DFT results

compound & symmetry & system & theory & remark & result \\
\hline
Ba2Bi2S5 & C2/m & - & SOGGA & doubtful: it includes the strain energy of another functional's geometry & ΔH_f -1.12 eV per atom \\
CaLa2CoBi & P4/mmm & Ca_La⁰ defect, 30-atom cell, from the pure elements & DFT-r2SCAN & - & formation enthalpy 0.52 eV \\
K5LiSb2 & R-3m & Mg substituting for Li, 1 in 4 & DFT-HSE06 & doubtful & net spin magnetisation per cell 1 μB \\
ZnCu3S4 & P-43m & - & PET-OMAD-S (machine-learned potential) & - & ΔH_f -0.34 eV per atom \\
W4Cr5 & I4/mmm & neutral O interstitial, 27-atom cell, Cr-rich & DFT-HSE06 & doubtful: it includes the strain energy of another functional's geometry & formation enthalpy 1.48 eV \\
Al2InGa3As2Sb4 & C2 & - & DFT-r2SCAN & - & crystallographic density D_x 6.217 g/cm^3; mean nearest-neighbor separation 2.721 Å; lattice parameter a 3.116 Å; cell parameter along the b axis 22.93 Å; c lattice constant 7.585 Å; β (conventional cell) 90.13 degrees \\
Y2PtTe & R3m & (11-20) surface, 12.4 Å film & DFT-r2SCAN & - & WF 3.36 eV \\
VPd3 & Pm-3m & La_V defect, 1 in 8 & DFT-r2SCAN & doubtful & N(E) within ~0.4 eV of E_F 0.798 states/eV per atom; net spin magnetisation per cell 10.63 μB \\
Hf5TaRu6 & Immm & (001) surface plane, 13.6 Å film & r²SCAN+SOC & doubtful: it includes the strain energy of another functional's geometry & E_surf 2.28 J/m² \\
ordered MoOBr1.5Cl2.5 & P1 & - & revTPSS & doubtful: it includes the strain energy of another functional's geometry & mixing enthalpy with respect to I4 MoOBr4 and I4 MoOCl4 0.922 meV per atom \\
ScNi4Cu & F-43m & Sc_Cu⁰ defect, 24-atom cell, from the pure elements & DFT-r2SCAN & doubtful & formation enthalpy -1.62 eV \\
PtZn3 & I4/mmm & (100) surface plane, 9.3 Å film & DFT (LDA) & - & N(E) within ~0.2 eV of E_F 0.277 states/eV per atom \\